Computed values

Calculations on CaPtAu2Si [P4/nmm] with DFT (r2SCAN) yield a shear modulus G of 24 GPa and a modulus of elasticity in tension of 67 GPa.